HSE06 predicts that Zn2Mg3Se5 in No. 166 has a calculated minimum direct band gap of 1.925 eV.

PET-OMAD-S (machine-learned potential) gives NbTaAl6 in C2/m (remark: without LO-TO splitting) a highest phonon wavenumber at q = 0 (without LO–TO splitting) of 340 cm⁻¹.